compound; space group; system; functional; remark; result
BiSbTe3; -; 2D sheet, two layers, turned 180°, Te over a deeper Te; PBE+D3(BJ); doubtful; electron affinity 4.26 eV
InGaSbBi; P3m1; 3 + 3 superlattice; PBEsol; -; formation energy 0.01 eV per atom
B2FeNi; Pmc2_1; -; PBEsol; -; volume 7.7 Å³ per atom
BiSbSeTe2; -; 2D sheet, two layers, turned 180°, Te over Se; HSE06; -; calculated smallest direct gap 0.809 eV
β-trimagnesium diarsenide; P-3m1; -; PBEsol; doubtful; static dielectric constant 23.3
Cu3Ga; P6_3/mmc; -; r2SCAN; doubtful: it includes the strain energy of another functional's geometry; formation energy -0.10 eV per atom
O6ReScSr2; Fm-3m; -; PBEsol; doubtful; "spin polarisation near the Fermi level 14.23 %; largest spin moment on one atom 0.413 μB"
tungsten(IV) oxide; -; 2D sheet, two layers, turned 180°, O over W; PBE0@PBE; -; calculated smallest direct gap 3.136 eV
tungsten(IV) sulfide; P6_3/mmc; -; revPBE; -; mean electron effective mass 0.51 electron masses
C4NbTa2V; P-6m2; 1 + 1 superlattice; SevenNet-l3i5 (machine-learned potential); -; bulk modulus 227 GPa
ordered In0.5Ga0.5O; -; 2D sheet, two layers, turned 180°, O over a hollow; HSE03; doubtful: differences from other cells or methods may come from unequal k-meshes, smearings or other settings; electron affinity 7.38 eV
ordered Hg0.5Zn0.5Te0.25S0.25Se0.5; R3m; 1 + 1 superlattice; PBE+D3(BJ); -; formation energy -0.35 eV per atom